crystal & system & method & shortest Mo-C distance (center to ligand) [Å] & longest Mo-C distance (center to ligand) [Å] & Mo-N distance [Å] & smallest C-Mo-C angle [degrees] & largest C-Mo-C angle [degrees] & smallest C-Mo-N angle [degrees] \\
\hline
gaseous Mo(CO)5(NMe3) & name: pentacarbonyl(trimethylamine)molybdenum & ωB97X-D3(BJ) & 1.973 & 2.048 & 2.383 & 88 & 175 & 91 \\